{"compound": "Al2 Fe1 Y1", "space_group": "Cmcm", "method": "DFT-r2SCAN", "maximum local magnetic moment [Bohr magnetons]": 2.36, "saturation magnetization [T]": 0.33, "magnitude of the spin polarisation P at the Fermi energy [%]": 38, "energy of the lowest non-ferromagnetic order relative to the ferromagnetic state [meV per magnetic atom]": 10}
{"compound": "Ba8 Cu6 I2 O15", "space_group": "Fm3̄m", "method": "r2SCAN+U", "maximum local magnetic moment [Bohr magnetons]": 0.54, "saturation magnetization [T]": 0.00}
{"compound": "F6 Li2 V1", "space_group": "P2/m", "method": "DFT-r2SCAN", "remark": "the magnetic order is undecided", "maximum local magnetic moment [Bohr magnetons]": 0.78, "saturation magnetization [T]": 0.12, "energy of the lowest non-ferromagnetic order relative to the ferromagnetic state [meV per magnetic atom]": 0.0}
{"compound": "Ba2 Fe2 Ge1 O7", "space_group": "P2₁2₁2₁", "method": "r2SCAN+U", "maximum local magnetic moment [Bohr magnetons]": 3.75, "saturation magnetization [T]": 0.00, "energy of the lowest non-ferromagnetic order relative to the ferromagnetic state [meV per magnetic atom]": -125}